Calculated properties

At the rev-vdW-DF2 level, Ta3TeI3Br4 (P3m1, No. 156) shows a calculated band-gap energy of 0.65 eV.